DFT results

At the DFT-LDA level, perovskite CaTiO3 with 2 La for Ca and 2 Al for Ti in 8 formula units (one quasi-random cell, stress-free, space group P1, pseudocubic axes a ≤ b ≤ c) (remark: not checked against measurements; the perovskite cell's tilts and polarity may come from its cation order; includes local shifts around the defects) shows a mean Ti polar displacement ⟨ua⟩ of 0.020 Å, an avg. Ti polar shift ∥ b of 0.007 Å and an average polar displacement of Ti along c of 0.021 Å.
At the transition-state theory on rev-vdW-DF2//r2SCAN+rVV10 (no better than guessing on published processes) level, the initial uptake of tricarbonyl(trimethylenemethane)ruthenium after the inhibitor pyridine (100 Pa; a full layer wherever it stays) on bare C54-TiSi2(001) versus amorphous SiO2 with 4.1 OH per nm² (precursor at 10 Pa) (remark: this method missed its lab check on sticking probabilities; first steps on ideal surfaces, not a film's selectivity; one patch of a glass that a learned potential made; the reference surface relaxed to a lower form; the slab has a lower form; this approach missed its lab check on selectivity; uptake on TiSi2(001) is rough) shows a log₁₀ of the uptake-rate ratio of TiSi2(001) to SiO2 at 150 °C of -21.4.